Calculated properties

hcp Ru (P63/mmc), (10-10) surface, 11.6 Å film by SevenNet-l3i5 (machine-learned potential) => γ_surf 2.8 J m⁻²
GeSc2Se2Te2 (Imm2), (100) surface, 8.5 Å film by PET-MAD-S 1.6 (machine-learned potential) => γ_surf 0.2 J m⁻²
Sc2OSeTe (R3m), (11-20) facet, film 5.5 angstroms in thickness by PET-OMAD-S (machine-learned potential) => γ_surf 0.6 J m⁻²
C40 TaSi2 (P6222), (0001) surface, 11.0 Å film by DFT (PBEsol) (remark: doubtful: it includes the strain energy of another functional's geometry) => γ_surf 2.6 J m⁻²
rock-salt MgS, (110) facet, film 11.0 angstroms in thickness by r2SCAN+D3(BJ) (remark: doubtful: it includes the strain energy of another functional's geometry) => γ_surf 1.2 J m⁻²
Al2B3P5 (Cm), (010) surface, 3.4 Å film by DFT-LDA (remark: doubtful: it includes the strain energy of another functional's geometry) => γ_surf 1.0 J m⁻²
Ti2Hf2C3N (R-3m), (11-20) facet, film 7.9 angstroms in thickness by DFT-LDA (remark: doubtful: it includes the strain energy of another functional's geometry) => γ_surf 3.8 J m⁻²
NbP (I4_1md), (110) facet, film 14.2 angstroms in thickness by PET-OMAD-S (machine-learned potential) => γ_surf 2.4 J m⁻²
CuNaCl2 (P3m1), (11-20) facet, film 4.1 angstroms in thickness by PET-OMAD-S+D3(BJ) (machine-learned potential) => γ_surf 0.2 J m⁻²
alpha-Pt2Si, (100) facet, film 11.9 angstroms in thickness by DFT (PBEsol) (remark: doubtful: it includes the strain energy of another functional's geometry) => γ_surf 1.8 J m⁻²
ZrB12 (Fm-3m), (001) surface, 3.7 Å film by MACE-MPA-0 (machine-learned potential) => γ_surf 3.3 J m⁻²
Pd2CoTi3Ge3 (Amm2), (110) facet, film 5.3 angstroms in thickness by DFT (PBE) => γ_surf 1.8 J m⁻²
ilmenite-type ZnGeO3 (R-3), (11-20) surface, 5.0 Å film by DFT (PBE) => γ_surf 0.9 J m⁻²
Cu2InAlSe4 (P-3m1), (11-20) surface, 9.9 Å film by DFT (PBE) => γ_surf 0.2 J m⁻²
Mo2Ti (Fmmm), (010) facet, film 9.1 angstroms in thickness by DFT (r2SCAN) (remark: doubtful: it includes the strain energy of another functional's geometry) => γ_surf 2.6 J m⁻²
Al6Ga (C2/m), (100) facet, film 9.4 angstroms in thickness by DFT (PBEsol) => γ_surf 1.0 J m⁻²
MoTiGe2Si2 (C2), (100) facet, film 8.4 angstroms in thickness by PET-OMAD-S (machine-learned potential) => γ_surf 1.7 J m⁻²
ZrCuInBi (P4/nmm), (100) surface, 4.2 Å film by DFT (PBE) => γ_surf 0.5 J m⁻²
Mg2AsI (R3m), (11-20) facet, film 8.8 angstroms in thickness by PET-OMAD-S (machine-learned potential) => γ_surf 0.3 J m⁻²
rutile GeO2 (P42/mnm), (100) surface, 20.1 Å film by DFT (PBE) => γ_surf 0.8 J m⁻²
Ni3FeB4 (Amm2), (010) facet, film 5.7 angstroms in thickness by DFT (r2SCAN) (remark: doubtful: it includes the strain energy of another functional's geometry) => γ_surf 2.7 J m⁻²
cubic K3Sb (Fm-3m), (110) facet, film 17.4 angstroms in thickness by optB88-vdW (remark: doubtful: it includes the strain energy of another functional's geometry) => γ_surf 0.4 J m⁻²
chalcopyrite SnBeP2, (110) facet, film 9.5 angstroms in thickness by BLYP (remark: doubtful: it includes the strain energy of another functional's geometry) => γ_surf 0.7 J m⁻²
Pt, (001) facet, film 6.0 angstroms in thickness by PBE+rVV10L => γ_surf 2.3 J m⁻²; vs measured: Pt (Fm-3m): mean surface energy = 2.28 J/m² (polycrystal)
cubic GeTe, (100) facet, film 18.0 angstroms in thickness by PET-MAD-S 1.6 (machine-learned potential) => γ_surf 0.1 J m⁻²
AuYGe (P6_3mc), (11-20) facet, film 6.7 angstroms in thickness by DFT (PBE) => γ_surf 1.2 J m⁻²
Ru3Ta (Pm-3m), (111) facet, film 8.9 angstroms in thickness by DFT (PBEsol) => γ_surf 2.6 J m⁻²
AlCuCo (I4mm), (110) facet, film 10.0 angstroms in thickness by DFT (PBEsol) => γ_surf 2.0 J m⁻²
MoTaN2 (P-3m1), (10-10) facet, film 9.9 angstroms in thickness by DFT (PBEsol) => γ_surf 2.3 J m⁻²
NaCl-type BiLu, (001) facet, film 12.3 angstroms in thickness by optB86b-vdW (remark: doubtful: it includes the strain energy of another functional's geometry) => γ_surf 0.7 J m⁻²
sinoite (Si2N2O), (010) facet, film 8.3 angstroms in thickness by DFT (PBE) => γ_surf 2.0 J m⁻²
TiCrSe2 (P-3m1), (11-20) surface, 5.4 Å film by DFT-LDA (remark: doubtful: it includes the strain energy of another functional's geometry) => γ_surf 1.1 J m⁻²